Simulation summary

## cubic RuSi (#221), in shear on (112) along [-1-11], other stresses relaxed
DFT-r2SCAN results
strain normal to the shear plane at 1.4% shear strain: -0.3 %
strain normal to the shear plane at 3.5% shear strain: -0.7 %
strain normal to the shear plane at 7% shear strain: -1.0 %
strain normal to the shear plane at 10.5% shear strain: -0.8 %
strain normal to the shear plane at 14% shear strain: -0.3 %